Ce$_{3}$CCl$_{5}$ (space group C2/c); HSE06; maximum absolute site-projected moment within Ce spheres 0.94 μB
MgIrZnSi (space group P-6m2); r²SCAN; reflectance (λ = 450 nm) 44 %; reflectance (λ = 550 nm) 48 %; reflectance (λ = 633 nm) 45 %; reflectance (λ = 650 nm) 45 %
chalcopyrite silver selenogallate; GW (G0W0 from r²SCAN); quasi-particle pole strength at the valence band top 0.76; quasiparticle renormalization factor Z at the CBM 0.79
NaScVF$_{6}$ (space group P4$_{2}$nm); r²SCAN+U; hull distance 8 meV per atom; ρ 3.27 g/cc
SrCd$_{2}$Br$_{6}$·8H$_{2}$O (space group P2$_{1}$2$_{1}$2); r²SCAN+rVV10; hull distance 0.0 meV per atom; crystal binding energy relative to isolated atoms 3.44 eV/atom; ρ 3.59 g/cc
Y2AuZn (space group P4/mmm); r²SCAN; 11 component of the elastic stiffness tensor in Voigt notation 129 GPa; 12 component of the elastic stiffness tensor in Voigt notation 48.3 GPa; 13 component of the elastic stiffness tensor in Voigt notation 62.5 GPa; 33 component of the elastic stiffness tensor in Voigt notation 119 GPa; 44 component of the elastic stiffness tensor in Voigt notation 45.5 GPa; 66 component of the elastic stiffness tensor in Voigt notation 34.8 GPa
CH$_{6}$BeBr$_{3}$P (space group Pc); r²SCAN+rVV10; energy offset between the first and second valence bands 0.00 eV
C$_{9}$H$_{15}$N$_{3}$O$_{6}$S (space group P$\bar{1}$); r²SCAN+rVV10; hull distance 113 meV per atom; crystal binding energy relative to isolated atoms 4.62 eV/atom; ρ 1.66 g/cc